At the r2SCAN+rVV10 with HSE06 band edges level, C on As's site in Sr3AlAs3 [Cmce] (site 8f at 0 0.21 0.4) shows an emission width at 300 K (electron capture at charge 0) of 0.35 eV.

According to r2SCAN, Fe interstitial migration in zinc-blende GaAs (q = +1, unpaired electrons: 3) (remark: The search reached its limit of time before it had tried every likely hop, so a lower path is likelier than usual) has a migration barrier (in all three dimensions) of 0.39 eV.